Computed values

Sc2TiO [Cmmm] was studied in PBEsol, where its formation energy equals -1.45 eV per atom.
Pb3Ge3S2Se2Te2 [Cm] (lattice fixed to that of Sn3Ge3S2Se2Te2) was studied in PBEsol, where its mean distance to the nearest neighbour equals 2.713 Å and its mean distance from the Pb site to its 6 nearest neighbours equals 2.990 Å.
Within HSE06, TiNbMo6 [P4/mmm] (remark: doubtful: it includes the strain energy of another functional's geometry) is found to have a formation energy of -0.09 eV per atom.
BeZr [Cmcm] was studied in r2SCAN, where its lattice constant a equals 3.353 Å, its lattice constant b equals 10.24 Å, its lattice constant c equals 3.777 Å, its density equals 5.135 g/cm³ and its mean distance to the nearest neighbour equals 2.469 Å.
Within HISS, Pb3SnS4 [R-3m] is found to have a calculated band gap of 0.65 eV.
SrCaAgBi [F-43m] was studied in MACE-MPA-0 (machine-learned potential), where its lowest optical phonon at the zone centre (negative if imaginary) equals 59.74 cm⁻¹.
RbGaGeBrCl5 [P1] was studied in PBEsol, where its volume equals 30.3 Å³ per atom.
Within OFR2, HgAl2 [Fm-3m] is found to have a volume of 20.1 Å³ per atom.